{"formula": "Sr3P2H4", "sg": "P21/m", "xc": "r2SCAN meta-GGA", "density ρ [g cm⁻³]": 3.05, "energy relative to competing phases [meV per atom]": 43, "cohesive energy of the solid [eV atom⁻¹]": 3.17}